DFT results

Compound & Space group & Case & Theory & Remark & Result & measured \\
\hline
face-centered cubic palladium (001) surface & - & 11.6 Å thick film & DFT-PBEsol & - & WF 5.27 eV & Pd (Fm-3m): work function 4.99 eV (Richardson value, thermionic emission) \\
Ti4C2Te3Se & Amm2 & - & rev-vdW-DF2 & - & mixing enthalpy with respect to I4/mmm Ti2CTe2 and I4/mmm Ti2CSe2 -2.114 meV per atom & - \\
PdPt3 & Pm-3m & - & DFT-PBE & - & atomic volume 15.5 Å³ per atom & - \\
monoclinic CdHgZnS3 & #8 & - & DFT-PBE & - & speed of sound (shear waves, polycrystal) 1.955 km s⁻¹; Debye temperature Θ_D from the average sound velocity 225.8 K & - \\
wurtzite cadmium oxide & - & Ag-for-Cd substitution (Ag_Cd), -1% equibiaxial strain parallel to (0001), Ag doping level 12.5% & r2SCAN0 & - & total spin magnetic moment of the cell 0.998 μ_B; maximum site-projected spin moment 0.303 μ_B & - \\
cubic LiAg2Al & #225 & neutral Li vacancy (V_Li), relative to the pure elements, supercell of 32 atoms & PET-OMat-S (machine-learned potential) & - & energy of formation 1.30 eV & - \\
diamond cubic Si & Fd-3m & - & DFT (r2SCAN) & - & polycrystalline shear modulus in the Voigt-Reuss-Hill approximation 69.18 GPa; Hill-averaged Young's modulus 167.8 GPa; stiffness matrix element C11 168.4 GPa; stiffness matrix element C12 61.80 GPa; stiffness matrix element C44 82.39 GPa; isotropic Poisson ratio (VRH) 0.213 & shear modulus 66.2 GPa, Young's modulus 160 GPa (300 K, nominal value), C11 166 GPa (diamond, single crystal, pure), C12 63.93 GPa (298 K), C44 79.62 GPa (diamond, 298 K, p-type, 410 ohm cm, ultrasound), Poisson's ratio 0.28 (298 K) \\
hexagonal-diamond germanium (10-10) surface & - & 13.8 Å thick hydrogen-passivated film & PBEsol+D3 & - & calculated band gap 0.42 eV & - \\
cubic Ag3Ga & #221 & Al-for-Ga substitution (Al_Ga), 1 of 8 replaced & r2SCAN+D4 & doubtful & N(E) within ~0.4 eV of E_F 0.334 states/eV per atom & - \\
cubic LiSc2Pt & #225 & - & DFT-PBEsol & - & atomic volume 17.4 Å³ per atom & - \\
monoclinic ScInSi2O7 & #5 & neutral interstitial In (In_i), relative to the pure elements, supercell of 33 atoms & PET-OMat-S+D3(BJ) (machine-learned potential) & - & energy of formation 4.05 eV & - \\
MgScPtSi & P63mc & (10-10) surface, 7.5 Å film & DFT (LDA) & doubtful: it includes the strain energy of another functional's geometry & surface energy γ 1.84 J m-2 & - \\
rhombohedral BiSbSeTe2 & #160 & - & SevenNet-l3i5+D3(BJ) (machine-learned potential) & - & formation energy -0.24 eV per atom & - \\
orthorhombic SrNiO2 (001) surface & #63 & 3.7 Å thick film & r2SCAN+rVV10 & - & maximum site-projected spin moment 1.425 μ_B & - \\
rhombohedral Al2CS & #160 & - & PET-MAD-S 1.6 (machine-learned potential) & - & formation energy -0.62 eV per atom & - \\
orthorhombic ordered W0.5Mo0.5Si2 (010) surface & #65 & 15.6 Å thick film & DFT-PBEsol & - & surface energy γ 2.73 J m-2 & - \\